rev-vdW-DF2 predicts that the band of the symmetric Si-H stretch of SiH3 bonded to Ge (one mode per cell) at the reacting site after the step SiH3Cl(g) → SiH3* + Cl* (at neighbouring atoms of two dimers in one row (bare Ge and bare Ge)) on Si(001)-2×1 with all other surface sites capped by H (supercell cross-section 2.4 nm²) (remark: not checked against measurements; the product may have lower forms) has a surface-normal component of the infrared intensity per cell of 19 km/mol.